r2SCAN+U shifted to the HSE06 gap run on PaHfMoO6 (P-31c) finished: refractive index at long wavelengths = 2.21, electronic permittivity = 4.87, refractive index at 589 nm = 2.28, birefringence at long wavelengths = 0.182, birefringence at 589 nm = 0.198, Abbe number = 20
r2SCAN+rVV10 shifted to the HSE06 gap run on demicheleite-(Br) (bismuth sulfide bromide) finished: refractive index at long wavelengths = 2.80, electronic permittivity = 7.82, refractive index at 589 nm = 3.06, birefringence at long wavelengths = 0.248, birefringence at 589 nm = 0.320, Abbe number = 8.2
r2SCAN shifted to the HSE06 gap + spin-orbit coupling run on CsTlZnBr4 (P21/m) finished: refractive index at long wavelengths = 1.92, electronic permittivity = 3.68, refractive index at 589 nm = 1.98, birefringence at long wavelengths = 0.052, birefringence at 589 nm = 0.059, Abbe number = 22
r2SCAN shifted to the HSE06 gap + spin-orbit coupling run on Sr6BiAl(BO3)6 (R-3) finished: refractive index at long wavelengths = 1.75, electronic permittivity = 3.06, refractive index at 589 nm = 1.78, birefringence at long wavelengths = 0.035, birefringence at 589 nm = 0.038, Abbe number = 37
r2SCAN shifted to the HSE06 gap run on disodium acetylide (Immm) finished: refractive index at long wavelengths = 1.63, electronic permittivity = 2.65, refractive index at 589 nm = 1.66, birefringence at long wavelengths = 0.238, birefringence at 589 nm = 0.262, Abbe number = 29
r2SCAN shifted to the HSE06 gap run on Y6O5F8 (C222) finished: refractive index at long wavelengths = 1.71, electronic permittivity = 2.92, refractive index at 589 nm = 1.72, birefringence at long wavelengths = 0.037, birefringence at 589 nm = 0.040, Abbe number = 62
r2SCAN+U+rVV10 shifted to the HSE06 gap run on NaTlNiCl6 (P-31c) finished: refractive index at long wavelengths = 1.90, electronic permittivity = 3.62, refractive index at 589 nm = 1.96, birefringence at long wavelengths = 0.057, birefringence at 589 nm = 0.068, Abbe number = 19
r2SCAN shifted to the HSE06 gap + spin-orbit coupling run on strontium diiodide (Pbca) finished: refractive index at long wavelengths = 1.97, electronic permittivity = 3.86, refractive index at 589 nm = 2.02, birefringence at long wavelengths = 0.013, birefringence at 589 nm = 0.014, Abbe number = 23; vs experimental value: SrI2 (Pbca): refractive index 2.05 (at 435 nm, Eu-doped scintillator, at emission maximum)
r2SCAN+U+rVV10 shifted to the HSE06 gap run on Ca2MnBr6 (P-31m) finished: refractive index at long wavelengths = 1.82, electronic permittivity = 3.31, refractive index at 589 nm = 1.86, birefringence at long wavelengths = 0.035, birefringence at 589 nm = 0.038, Abbe number = 34
r2SCAN shifted to the HSE06 gap run on KDySiS4 (P21) finished: refractive index at long wavelengths = 2.13, electronic permittivity = 4.53, refractive index at 589 nm = 2.20, birefringence at long wavelengths = 0.084, birefringence at 589 nm = 0.099, Abbe number = 21
r2SCAN shifted to the HSE06 gap run on AgV2O6 (C2/c) finished: refractive index at long wavelengths = 2.31, electronic permittivity = 5.34, refractive index at 589 nm = 2.26, birefringence at long wavelengths = 0.289, birefringence at 589 nm = 0.384, onset of direct absorption at 1 per μm = 1.87 eV
r2SCAN shifted to the HSE06 gap run on Li4SmDy3S8 (R-3m) finished: refractive index at long wavelengths = 2.34, electronic permittivity = 5.46, refractive index at 589 nm = 2.46, birefringence at long wavelengths = 0.099, birefringence at 589 nm = 0.121, Abbe number = 14
r2SCAN+rVV10 shifted to the HSE06 gap run on HgC4N3H5Cl2 (P21/m) finished: refractive index at long wavelengths = 1.88, electronic permittivity = 3.52, refractive index at 589 nm = 1.93, birefringence at long wavelengths = 0.228, birefringence at 589 nm = 0.251, Abbe number = 24
r2SCAN shifted to the HSE06 gap run on Sr2ZrTiO6 (P4mm) finished: refractive index at long wavelengths = 2.06, electronic permittivity = 4.26, refractive index at 589 nm = 2.12, birefringence at long wavelengths = 0.000, birefringence at 589 nm = 0.005, Abbe number = 27
r2SCAN+rVV10 shifted to the HSE06 gap run on Na2BaS2 (P-3m1) finished: refractive index at long wavelengths = 1.97, electronic permittivity = 3.88, refractive index at 589 nm = 2.05, birefringence at long wavelengths = 0.011, birefringence at 589 nm = 0.016, Abbe number = 17
r2SCAN+U+rVV10 shifted to the HSE06 gap run on Mn3F8 (Cc) finished: refractive index at long wavelengths = 1.58, electronic permittivity = 2.49, refractive index at 589 nm = 1.61, birefringence at long wavelengths = 0.164, birefringence at 589 nm = 0.194, Abbe number = 18